First-principles data

crystal  case  theory  remark  energy to move a solute from a substitutional site in bulk CuAl2 to the CuAl2 fracture surface (negative if bound) [eV]
Mn substitution for Al at the Al-terminated θ-CuAl2(001) ∥ N-terminated WC-type TaN(0001) CSL interface  1.08 nm² of interface per solute atom, surface cell ratio 3:15, relative rotation 15°, residual TaN strain 0.1% / -3.7%  r²SCAN  not checked against measurements; an idealized interface, with no sites tried inside the TaN; may depend strongly on the coverage; the conductor would break within itself first; the fracture surfaces are metastable  -0.71